Simulation summary

Pb at the fcc Cu Σ5 (310)[001] symmetric tilt GB, 1 solute atom per 0.81 nm² by RPBE (remark: only its sign in r2SCAN was checked against measurements) -> Rice-Wang change in cleavage work per impurity atom (negative when embrittling), impurity left in place on cleavage -0.81 eV
S substituting for Ti at the metastable form of the coincidence interface of C54 TiSi2(001) with N-terminated TiN(111), one solute atom in 1.38 nm², cells matched 7:19 at the surfaces, in-plane twist 4.2°, TiN strains -3.1% and -3.6%, abc setting ordered shortest to longest by r2SCAN (remark: this method missed its lab check; an idealized interface, with no sites tried inside the TiN; the clean interface may be only metastable; the fracture surfaces are metastable; the conductor would break within itself first) -> Rice-Wang change in work of separation per solute atom, solute on the TiSi2 fracture surface (negative if embrittling) -5.14 eV, ΔW_sep (solute on the TiSi2 fracture surface) -0.60 J/m2
interstitial B at the coincidence interface of B20 CoSi(001) with O-terminated α-quartz SiO2(0001), solute coverage 1 atom per 1.54 nm², 8:7 coincidence cell, 0° rotation, SiO2 strained 2.9% and 1.8% by r2SCAN (remark: this method missed its lab check; an idealized interface, with no sites tried inside the SiO2; the partner has distorted; the host has moments that may be an artifact; the interface was relaxed in a higher electronic state; the conductor would break within itself first; the fracture surfaces are metastable; the bare oxygen-rich face may have a lower form) -> Rice-Wang change in work of separation per solute atom, solute on the CoSi fracture surface (negative if embrittling) 0.10 eV, ΔW_sep (solute on the CoSi fracture surface) 0.01 J/m2
S substituting for Si at the coincidence interface of tetragonal MoSi2(110) with Si-terminated 3C-SiC(111), one solute atom per 0.71 nm², matched at 4:9 surface cells, rotated by 0.1°, SiC strained by -2% and -2.3% by r2SCAN (remark: this method missed its lab check; an idealized interface, with no sites tried inside the SiC; includes a transfer of charge that parted faces wouldn't have) -> Rice-Wang change in work of separation per solute atom, solute on the SiC fracture surface (negative if embrittling) -1.17 eV, ΔW_sep (solute on the SiC fracture surface) -0.26 J/m2
As on the Si site at the (110) twin boundary in MnP-type NiSi, 1 solute atom per 0.68 nm² by RPBE (remark: not checked against measurements; the fracture surfaces are metastable) -> change in ideal work of separation per segregant atom, Rice-Wang thermodynamic model, segregant at its most favourable site on either fracture surface (negative if embrittling) -1.19 eV
Ta-doped Σ11 (332)[1-10] symmetric tilt grain boundary in bcc Mo, 1 solute atom per 0.93 nm² by RPBE (remark: only its sign in r2SCAN was checked against measurements) -> change in ideal work of separation per segregant atom, Rice-Wang thermodynamic model, segregant at its most favourable site on either fracture surface (negative if embrittling) 0.11 eV
H at the Σ3 (112)[1-10] symmetric tilt grain boundary in fcc Al, one solute atom per 0.78 nm² by r2SCAN (remark: only its sign was checked against measurements) -> Rice-Wang change in cleavage work per impurity atom (negative when embrittling), impurity left in place on cleavage -0.40 eV, ΔW_sep (solute at its as-cleaved surface site) -0.08 J/m2
Ta at the coincidence interface of Cu(111) with Ta-terminated WC-type TaN(0001), solute coverage 1 atom per 0.66 nm², 4:3 coincidence cell, 30° rotation, TaN strained -0.6% and -0.6% by RPBE (remark: the same calculation in r2SCAN missed its lab check; an idealized interface, with no sites tried inside the TaN; the conductor would break within itself first) -> Rice-Wang ΔW_sep per solute, solute retained on the cleaved Cu surface (< 0 embrittling) 0.66 eV